We ran PBEsol on a (001) film of Sr2FeO4 (about 12 Å thick, orientation given in the ordered crystal's axes, with lead in place of the outermost strontium) and found that its net magnetic moment μ is 0.5 Bohr magnetons per atom.
When CsCl-type NiMn is calculated with PBE, the net magnetic moment μ is 2.2 Bohr magnetons per atom.
We ran HSE03 on CrPS4 [C2/m] and found that its net magnetic moment μ is 0.5 Bohr magnetons per atom.
We ran PBE on a (010) slab of LiCoF4 [P2_1/c, #14] (thickness t = 7.2 Å) (remark: not the ground state) and found that its net magnetic moment μ is 0.6 Bohr magnetons per atom.
When a (110) film of MnGa (parent-cubic {100} orientation, thickness of about 9 Å, with replacement of the outermost gallium by aluminum) is calculated with LDA, the net magnetic moment μ is 1.1 Bohr magnetons per atom.
When the (10-10) surface of NiAs-type CrTe [P63/mmc] (3.5 Å film) is calculated with revPBE, the net magnetic moment μ is 2.0 Bohr magnetons per atom.
When TiBiRu2O6 [R3, #146] is calculated with r2SCAN, the net magnetic moment μ is 0.1 Bohr magnetons per atom.
When a (001) slab of cobalt (Co) [Fd-3m, #227] (thickness t = 7.6 Å) is calculated with PBEsol, the net magnetic moment μ is 1.8 Bohr magnetons per atom.